Computed values

hexagonal Co13 Pt3 (P-6m2)
functional: r2SCAN meta-GGA
average Bader volume of Co: 10.5 Å3
average Bader volume of Pt: 17.1 Å3

tetragonal Cu1 Ga5 Sc1 (P4/mmm)
functional: r2SCAN meta-GGA
average Bader volume of Sc: 11.3 Å3
average Bader volume of Cu: 13.8 Å3
average Bader volume of Ga: 18.3 Å3

orthorhombic Ga1 Mg6 Zn1 (Amm2)
functional: r2SCAN meta-GGA
average Bader volume of Mg: 9.5 Å3
average Bader volume of Zn: 39.1 Å3
average Bader volume of Ga: 41.5 Å3

monoclinic Np1 Rb3 S4 (P2/c)
functional: r2SCAN+rVV10
average Bader volume of Rb: 29.0 Å3
average Bader volume of Np: 18.7 Å3
average Bader volume of S: 35.0 Å3

triclinic Cr1 F6 Ti1 (P-1)
functional: r2SCAN+U
average Bader volume of Cr: 7.5 Å3
average Bader volume of Ti: 8.0 Å3
average Bader volume of F: 14.1 Å3

orthorhombic Cu1 Li1 Pu1 Se3 (Cmcm)
functional: r2SCAN meta-GGA
average Bader volume of Li: 4.7 Å3
average Bader volume of Cu: 14.0 Å3
average Bader volume of Pu: 19.7 Å3
average Bader volume of Se: 33.1 Å3

tetragonal In5 Ir1 Yb1 (P4/mmm)
functional: r2SCAN meta-GGA
average Bader volume of Yb: 16.9 Å3
average Bader volume of Ir: 24.8 Å3
average Bader volume of In: 23.7 Å3

In3SbO7 (Cmcm)
functional: r2SCAN meta-GGA
average Bader volume of In: 12.0 Å3
average Bader volume of Sb: 8.7 Å3
average Bader volume of O: 12.7 Å3

tetragonal Fe5 Ta1 Zr4 (P4/mmm)
functional: r2SCAN meta-GGA
average Bader volume of Zr: 14.2 Å3
average Bader volume of Ta: 15.4 Å3
average Bader volume of Fe: 17.0 Å3

monoclinic Ag1 In1 S1 Te1 (Cc)
functional: r2SCAN+rVV10
average Bader volume of Ag: 23.8 Å3
average Bader volume of In: 21.6 Å3
average Bader volume of Te: 40.1 Å3
average Bader volume of S: 28.2 Å3

LiTlPbO4 (Imma)
functional: r2SCAN meta-GGA
average Bader volume of Li: 3.9 Å3
average Bader volume of Tl: 15.7 Å3
average Bader volume of Pb: 13.9 Å3
average Bader volume of O: 16.7 Å3

orthorhombic Cu1 La1 Se3 Sr1 (Cmcm)
functional: r2SCAN+rVV10
average Bader volume of Sr: 19.8 Å3
average Bader volume of La: 21.2 Å3
average Bader volume of Cu: 15.2 Å3
average Bader volume of Se: 33.4 Å3

PdCu14Ge (Amm2)
functional: r2SCAN meta-GGA
average Bader volume of Pd: 15.2 Å3
average Bader volume of Cu: 11.5 Å3
average Bader volume of Ge: 13.9 Å3

monoclinic Mo3 Ta4 Ti4 (C2/m)
functional: r2SCAN meta-GGA
average Bader volume of Ti: 11.7 Å3
average Bader volume of Ta: 19.7 Å3
average Bader volume of Mo: 20.1 Å3

Mg5Nb3N8 (R-3m)
functional: r2SCAN meta-GGA
average Bader volume of Mg: 4.6 Å3
average Bader volume of Nb: 9.8 Å3
average Bader volume of N: 14.2 Å3

Sc2MgGa2 (P4/mbm)
functional: r2SCAN meta-GGA
average Bader volume of Sc: 13.0 Å3
average Bader volume of Mg: 10.3 Å3
average Bader volume of Ga: 31.5 Å3

monoclinic In2 Se5 (Cc)
functional: r2SCAN+rVV10
average Bader volume of In: 19.6 Å3
average Bader volume of Se: 30.9 Å3

LaHfPt (P4/nmm)
functional: r2SCAN meta-GGA
average Bader volume of La: 26.1 Å3
average Bader volume of Hf: 15.5 Å3
average Bader volume of Pt: 34.7 Å3

Ti3Ni7 (P-1)
functional: r2SCAN meta-GGA
average Bader volume of Ti: 9.4 Å3
average Bader volume of Ni: 13.0 Å3

Cr4GeSiC2 (P-6m2)
functional: r2SCAN meta-GGA
average Bader volume of Cr: 9.1 Å3
average Bader volume of Ge: 17.8 Å3
average Bader volume of Si: 16.2 Å3
average Bader volume of C: 10.0 Å3

triclinic C14H13O5P (P-1)
functional: r2SCAN+rVV10
average Bader volume of C: 10.4 Å3
average Bader volume of H: 5.4 Å3
average Bader volume of P: 3.5 Å3
average Bader volume of O: 17.6 Å3

orthorhombic Ir2 Ru3 W3 (Pmmm)
functional: r2SCAN meta-GGA
average Bader volume of W: 13.3 Å3
average Bader volume of Ru: 14.2 Å3
average Bader volume of Ir: 16.8 Å3

rhombohedral Cl3 In1 Na1 (R3)
functional: r2SCAN+rVV10
average Bader volume of Na: 9.3 Å3
average Bader volume of In: 22.3 Å3
average Bader volume of Cl: 33.6 Å3

tetragonal ordered Mn3Ge0.5Si0.5 (P4/mmm)
functional: r2SCAN meta-GGA
average Bader volume of Mn: 11.5 Å3
average Bader volume of Ge: 15.9 Å3
average Bader volume of Si: 14.8 Å3